Calculated properties

PET-OMAD-S (machine-learned potential) predicts that intermetallic NbCo2Cu (Fm-3m, No. 225) ((001) plane strained biaxially by +1.5%, remaining dimensions unchanged) has a lowest optical phonon at the zone centre (negative if imaginary) of 182.5 cm⁻¹.

B1WC gives SiSO (I2_12_12_1, No. 24) a theoretical band gap of 4.70 eV.

PBEsol+D3(BJ)-ATM predicts that ScInS2 (P63/mmc) (-4.5% biaxial strain in the (0001) plane) has a theoretical band gap of 0.00 eV.

r2SCAN+rVV10 gives Rb2MnI4 (I4/mmm) (remark: doubtful: it includes the strain energy of another functional's geometry) an energy of formation of -1.54 eV/atom.